Simulation summary

| Crystal | Space group | System | Functional | Remark | ZPE-uncorrected E_bind(F_i–vacancy) with attraction taken as positive [eV] | F–vacancy binding energy (relative to interstitial F, positive for attraction, with r2SCAN ZPE correction) [eV] |
|---|---|---|---|---|---|---|
| AlTa2C | P63/mmc | F bound to the Al vacancy, F with 2 Al and 2 Ta neighbors | PBEsol on rescaled r2SCAN geometries | not checked against measurements | 1.12 | 1.11 |